First-principles data

Calculations on TaZn3 (Pm-3m) with r²SCAN yield an energy of formation of -0.11 eV/atom.
Calculations on LiZnPS4 (I-4) with r²SCAN yield a shear modulus of 17 GPa and a Young's modulus of 43 GPa.
Calculations on Mg2GaPN4 (I-4) with HSE06 with spin-orbit coupling where it matters, over all directions yield a mean electron mass of 0.51 m_e.
Calculations on TlAsO2 (Cc) with r²SCAN yield a distance from the electrons' edge to the other spin's of 0.00 eV, an electrons' distance to the next band at their edge of 1.00 eV, a holes' least distance to the next band, among the states near their edge of 0.35 eV, a hole mass in the lightest direction of 2.41 mₑ, a hole mass in the heaviest direction of 3.59 mₑ and a distance from the holes' edge to the other spin's of 0.00 eV.
Calculations on Fe3Ni4Ga (I4/mmm) with r²SCAN yield a largest atomic moment of 3.02 μB, a magnetisation of 1.43 T, a size of the spin polarisation at Fermi level of 40 % and a lead of parallel spins over the best other order of 36 meV per magnetic atom.
With PBEsol, we obtain for Zr2TaGe2 (P4/mbm) a shear modulus of 102 GPa and a Young's modulus of 252 GPa.
Calculations on the (103) surface of ThTiO4 (I41/a) with r2SCAN+rVV10 yield a surface energy of 1.47 J/m2.
Calculations on Pd7Au5 (C2/m) with r²SCAN yield an energy of formation of -0.06 eV/atom.
Calculations on Hf3ZrO8 (I-42m) with r²SCAN yield a density of 9.37 g/cm³, an energy above competing phases of 43 meV/atom and a cohesive energy of 7.70 eV/atom.
With QSGW, we obtain for CdSbP (I212121) a calculated band gap of 0.62 eV.
Calculations on Ta3Te2 (I4/mmm) with r2SCAN+rVV10 yield an elongation of the equilibrium shape of 1, a flatness of the equilibrium shape of 4.3, a share of the equilibrium shape on its main form of face of 66 %, a mean surface energy of the equilibrium shape of 0.55 J/m², a formation energy of a 5 nm particle of -0.151 eV per atom and a sphericity of the equilibrium shape of 0.67.
Calculations on Mg2SnGeN4 (Pc) with HSE06 yield a calculated band gap of 3.04 eV.
With HSE06, we obtain for Lu15BiZr16O56 (C2) a calculated band gap with spin-orbit coupling of 4.42 eV.
Calculations on Al2RuO6 (P4_2/mnm) with r²SCAN yield a shear modulus of 112 GPa and a Young's modulus of 289 GPa.
With r2SCAN+D4, we obtain for TeSe2 (P-3m1) (spin polarization neglected) a calculated band gap of 0.20 eV.
With r2SCANh, we obtain for Mg15CdTa8N24 (P1) a calculated band gap with spin-orbit coupling of 4.00 eV, a density of 5.90 g/cm³ and an energy above competing phases of 65 meV/atom.
With r²SCAN, we obtain for MnNi15Zn4 (P4/mmm) a largest atomic moment of 3.46 μB, a magnetisation of 0.56 T, a size of the spin polarisation at Fermi level of 50 % and a lead of parallel spins over the best other order of 9 meV per magnetic atom.
Calculations on PdZrF6 (R-3) with HSE06 yield a calculated least direct gap of 4.37 eV and a calculated band gap with spin-orbit coupling of 4.27 eV.
With r²SCAN, we obtain for SnTe5(11-1) (C2) a surface energy of 0.15 J/m2.
With r²SCAN, we obtain for Cu as a dilute alloying solute in Ti2SiC MAX phase a heat of solution of Cu of 0.66 eV, a heat of solution of Cu at saturation of 0.78 eV, a change of volume by one atom of Cu of 2.7 Å³ and an excess of the heat at saturation over that from the element of 0.12 eV.
Calculations on SrAl2As2O7 (R32) with r²SCAN yield a volume of 15.4 Å³/atom.
With r²SCAN, we obtain for TaV15P64 (C2) a bulk modulus of 86 GPa.
With r2SCAN+rVV10, we obtain for Ta3Al2N (P4_132) a shear modulus of 135 GPa and a Young's modulus of 340 GPa.
Calculations on Sr4Ta2O9 (P-3c1) with r2SCAN+rVV10 yield a net moment of 0.00 μB/atom.
With r²SCAN, we obtain for Bi4O3(BO3)2(101) (P2_1/c) an ionization energy of 4.96 eV.
Calculations on the (131) surface of NbWB (Cmcm) with r²SCAN yield a surface energy of 3.52 J/m2.
Calculations on interstitial He in NbCoSi (Pnma) with r²SCAN yield a binding energy of one added He atom of -4.44 eV, a volume that one added He atom takes up of 5.5 Å³ and a change of the cell's net moment with one He atom added of 0.00 μB.
Calculations on Na12Co4TaO4(CO3)4(PO4)3 (P1) with r2SCAN+U yield a shear modulus of 23 GPa and a Young's modulus of 62 GPa.
Calculations on the (10-14) surface of SnGeNb2(PO4)6 (R3) with r²SCAN (remark: may be polar) yield a surface energy of 1.44 J/m2.
Calculations on silicon at an interstitial site in Ru2Ge3 (Pbcn) with r²SCAN yield a volume that one added Si atom takes up of 13.5 Å³ and a change of the cell's net moment with one Si atom added of 0.00 μB.
Calculations on FeB-type zirconium monogermanide with r2SCAN+rVV10 yield a bulk modulus of 136 GPa.
With HSE06, we obtain for SmTiO3Cl (C2/m) (remark: 4f levels left out) a calculated least direct gap of 5.02 eV.